ligand-exchange pathway from TaF5 + BBr3 to TaBrF4 + BBr2F in the gas phase | ωB97X-D3(BJ) | ΔS‡ (298 K, 1 bar, singlet path, relative to separated reactants): -168.4 J/(mol K) | change in zero-point energy from the separated reactants to the singlet-path transition state: 0.7 kJ/mol
single Nb atom adsorbed at the B step edge (triangular microfacet) of Ti(0001) | r2SCAN+rVV10 (remark: this method missed its lab check on barriers; the adatom is metastable, as it's lower once it enters or rearranges the surface) | Ea for hopping along the step foot: 0.372 eV | E_hop for descent over the step (from the upper edge): 1.468 eV | interlayer diffusion barrier by the exchange (push-out) mechanism, from the upper step edge: 0.307 eV
GaMe3 adsorbed on bare diamond(100), with symmetric dimers (2×1), coverage 0.99 per nm², intact | rev-vdW-DF2//r2SCAN+rVV10 (remark: the same calculation in r2SCAN+rVV10 missed its lab check; partly dissociated, with a bond stretched by over 18%; at best metastable, as a reacted form is lower in r2SCAN+rVV10) | ΔE_ads (negative means binding): -2.83 eV
a single Pt adatom on Rh(111) under 3% of biaxial tension | RPBE (remark: not checked against measurements; the program warned about an electronic state) | hopping barrier along the easiest diffusion direction: 0.144 eV
amorphous InGaZnO4 (cooled at 3 K/ps), O atom (bonded to 1 In and 2 Ga; to 1 In, 2 Ga and 1 Zn without the defect; 2.57 Å from the defect) at an O vacancy with one H 3.4 Å away (charge -1; as H on metal; the missing O was bonded to 2 Ga and 2 Zn; the metals nearest to the vacant site are Zn at 1.3 Å, Zn at 1.6 Å, Ga at 2.3 Å, In at 2.8 Å and Ga at 3.2 Å) | DFT-r2SCAN (remark: such values missed their lab check; a learned potential made the glass; it may ionize in a larger cell; metals trap two of the electrons, and in HSE06 such forms are almost never as stable as charge +1; the sign means little, as η is near 1) | ¹⁷O quadrupole coupling C_Q (eQV_zz/h): -3.97 MHz | ηQ: 0.94
amorphous oxide of Ga and Zn in the atomic ratio 5:1, O atom (neighbours Ga at 1.80 Å (which has 4 O), Ga at 1.81 Å (4 O); 3.35 Å from the defect) at an O vacancy (charge 0; the missing O was bonded to 3 Ga; nearest metals Ga at 1.5 Å, Ga at 1.7 Å, Ga at 2.4 Å, Ga at 3.1 Å and Ga at 3.4 Å), 1 eV smearing, energy calibration from the experimental ZnO peak position | LAK with a full core hole on r2SCAN geometries (remark: not checked against measurements; a learned potential made the glass) | maximum cross-section σ_max of the 1st of 3 O K-edge absorption peaks: 1.04 Mb | σ_abs at O K-edge peak 2 of 3: 0.77 Mb | O K-edge absorption cross section at the 3rd of 3 peaks: 0.33 Mb
polar orthorhombic (Pca21) Hf0.5Zr0.5O2 with Ba on 6.25% of the cation sites and compensating vacancies on 3.12% of the O sites, uniform cation-plane-crossing switching path through Pbcm (oxygen crosses), (001) film, ε_biax = 0%, one quasirandom Hf15Zr15Ba2O62 cell | DFT-PBEsol (remark: not checked against measurements) | activation barrier for ferroelectric switching: 128.0 meV per formula unit | energy of the switched state relative to the initial state, with the dopant sites unchanged: 0.1 meV per formula unit | half the switched polarization along c: 60.6 μC/cm2
vapor-phase abstraction reaction of Al(CH3)2Cl with oxygen atoms producing Al(CH2)(CH3)Cl and OH | ωB97M-V//ωB97X-D3(BJ) (remark: this method missed its lab check on activation energies; the saddle lies below the separated products) | activation enthalpy at 298 K relative to the separated reactants on the triplet surface: -100.8 kJ/mol
adsorbate-free (-111) face of monoclinic-phase HfO2, band of the skeletal bend at Si bonded to two C, N and O (mixed with the antisymmetric Hf-O stretch of O bonded to two Hf and Si; the higher in wavenumber of 2 such; one mode per cell) at the reacting site after the step SiMe2(NMe2)2 → SiMe2(NMe2)* + NMe2*, 1.3 nm² supercell | DFT-PBEsol (remark: not checked against measurements; the product may have lower forms; less sure, as it couples to atoms that were held; rough, from few k-points) | sum of the two in-plane components of the infrared intensity per cell: 250 km/mol
single Mg atom adsorbed at the B step edge (triangular microfacet) of Hf(0001) | transition-state theory on RPBE with PBEsol's prefactor (remark: the same calculation in r2SCAN+rVV10 missed its lab check on barriers; the program warned about an electronic state) | hopping rate per path for step descent at 25 °C: 3.7 s⁻¹ | hopping rate per path for step descent at 100 °C: 930 s⁻¹ | hopping rate per path for step descent at 250 °C: 510000 s⁻¹ | hopping rate per path for step descent at 400 °C: 1.7e+07 s⁻¹
cubic rocksalt (B1) GaN with calcium and tin substituting 8.33% and 8.33% of the cations, respectively, zero pressure, one Ga40Ca4Sn4N48 SQS | HSE06 on r2SCAN+rVV10 geometries (remark: not checked against measurements) | VBO vs. wurtzite phase, anion-site alignment: 0.03 eV | conduction-band offset relative to the wurtzite phase, aligned at the anions: 0.07 eV
gas-phase Cu(Me-amd) + CH3 -> Cu(CH3NC(CH2)NCH3) + CH4, Me-amd: N,N'-dimethylacetamidinate | r2SCAN-D4//ωB97X-D3(BJ) (remark: the same calculation in ωB97M-V missed its lab check on activation energies) | ΔH‡(298 K) relative to separated reactants on the doublet surface: 25.2 kJ/mol
reaction NiH(tmeda)Cl* → Ni(tmeda)Cl* + H* on Ni(111), tmeda: tetramethylethylenediamine | harmonic transition-state theory on rev-vdW-DF2 (remark: this method missed its lab check on barriers) | log10 of the rate constant of the forward reaction in s⁻¹ at 200 °C: 9.9 | log10 of the rate constant of the forward reaction in s⁻¹ at 300 °C: 10.4 | log10 of the rate constant of the forward reaction in s⁻¹ at 400 °C: 10.8 | log10 kb (s⁻¹ per site, unit coverages) at 300 °C: 11.2
amorphous oxide of In and Ga in the atomic ratio 2:1, O atom (bonded to 3 In; 2.82 Å from the defect) at an O vacancy holding one H (charge -1; as H on metal; the missing O was bonded to 2 In and 1 Ga; nearest metals In at 1.9 Å, In at 2.0 Å, Ga at 2.8 Å, In at 3.4 Å and In at 3.4 Å) | HSE06 on r2SCAN geometries (remark: such values missed their lab check; a learned potential made the glass; it may ionize in a larger cell; metals trap two of the electrons, and in HSE06 such forms are almost never as stable as charge +1; includes a lasting rearrangement of the glass) | ¹⁷O quadrupole coupling C_Q (eQV_zz/h): 3.11 MHz
the reaction Zr(CH3)Cp2* → Zr(CH3)(Cp)* + (Cp)* on Al-terminated D023-ZrAl3(110) | r2SCAN+rVV10//rev-vdW-DF2 (remark: this method puts whole depositions too far uphill) | energy of reaction with all species adsorbed separately: -0.44 eV
missing In atom near the Al2O3/InP(001) interface, In-terminated on the InP side, interface 1 (Al2O3 on the upper cation-terminated (001) face of InP), 0.2 Å into InP, bonded to 3 O + 2 P | HISS (remark: one site in one model; one charge is only metastable; includes a wider rearrangement of the stack; not converged with the cell's size; a charge may be bound only by the small cell; the same calculation in HSE06 missed its lab check) | thermodynamic charge transition level ε(-1/-2) referenced to the InP valence band maximum: -0.34 eV
amorphous oxide of Ga and Zn in the atomic ratio 1:5, O atom (neighbours Zn at 1.98 Å (which has 4 O), Zn at 2.02 Å (4 O), Zn at 2.10 Å (3 O), Zn at 2.16 Å (4 O), Zn at 2.30 Å (4 O); 2.86 Å from the defect) at an O vacancy (charge 0; the missing O was bonded to 4 Zn; nearest metals Zn at 1.5 Å, Zn at 1.5 Å, Zn at 1.9 Å, Zn at 2.4 Å and Zn at 3.4 Å) | LAK ΔSCF on r2SCAN geometries (remark: not checked against measurements; a learned potential made the glass) | O 1s core-level shift (CLS) from the mean O binding energy in the pristine film: -0.26 eV
amorphous oxide of In and Ga in the atomic ratio 1:5, In atom (bonded to 6 O; 3.65 Å from the defect) at interstitial H (charge -1; as a hydroxyl; nearest metals Ga at 2.3 Å, Ga at 2.8 Å, Ga at 2.8 Å, Ga at 2.8 Å and Ga at 3.2 Å) | HSE06 on r2SCAN geometries (remark: such values missed their lab check, which had only other elements; a learned potential made the glass; the structure isn't a minimum in HSE06; metals trap two of the electrons, and in HSE06 such forms are almost never as stable as charge +1) | C_Q(¹¹⁵In): 162 MHz
RuCp2 adsorbed on bare Si0.5Ge0.5(100), with buckled dimers (p(2×2)), associative (non-dissociative) adsorption at 0.82 nm⁻² | r2SCAN+rVV10 (remark: partly dissociated, with a bond stretched by over 18%; one random arrangement of the alloy) | deformation energy of the surface: 2.29 eV | adsorbate deformation energy: 5.80 eV | interaction energy between the distorted adsorbate and distorted surface: -10.02 eV | nonlocal correlation contribution to the adsorption energy (dispersion): -0.68 eV
rhombohedral lanthanum aluminate (R-3c), N–vacancy defect pair (N_O–Va_Al), charge +2, C1 symmetry, local vibrational mode: the highest of 3 found about its light atoms | DFT-r2SCAN (remark: its lab check passed, but had no case like this) | ν_harm: 1262 cm⁻¹ | ν̃_harm (¹⁴N → ¹⁵N at the defect's N): 1241 cm⁻¹
clean Si(100)-p(2×2) (buckled dimers) + 13.5 F/nm², one impact of a neutral 15 eV Ar atom, impinging along the normal, 0.1 Å off the middle of the widest gap between top atoms, lateral distances 1.44 Å to F sitting 0.5 Å below the top and 0.89 Å to Si sitting 3.5 Å below the top, 0 K slab, when the force on the projectile peaks | RPBE on r2SCAN geometries (remark: not checked against measurements; one trajectory, not a mean) | E_pot − E_pot(slab at rest, projectile at ∞): 10.17 eV
α-cristobalite SiO2(101) surface with 4.9 single silanol groups per nm², band of the symmetric C-H stretch of CH2 bonded to C and N (mixed with the symmetric C-H stretch of CH3 bonded to C; 2 modes per cell) at the reacting site after the step O-SiMe3* + SiH2(NEt2)2 → O-SiH2(NEt2)* + SiMe3(NEt2) (earlier: SiMe3(NMe2) binds at O-H and loses NMe2 as HNMe2), 1.6 nm² supercell | DFT-PBEsol (remark: not checked against measurements; the product may have lower forms) | IR intensity per cell from the dynamic dipole normal to the surface: 13 km/mol
hexagonal lanthanum oxide, substitutional Cr impurity at the La site (Cr_La), N↑ − N↓ equivalent to 0 μB at q = +3 and 1 μB at q = +2 | DFT-HSE06 (remark: from an extrapolated curve; such barriers missed their lab check, and real ones can be far lower) | classical barrier to electron trapping by the defect in charge state +3, from configuration-coordinate curves: 2.20 eV
Ru(CH3CH(CH2)CH3)F4 adsorbed on a (110)-oriented RuAl substrate with a mixed Al/Ru terminating layer | rev-vdW-DF2 (remark: some starts fell apart, so it may be short-lived) | net adsorbate charge (Bader partitioning of the electron density): -2.11 e | ΔΦ (after minus before adsorption) at one adsorbate per 1.01 nm²: -0.43 eV | highest adsorbate normal-mode frequency (harmonic approximation): 3060 cm⁻¹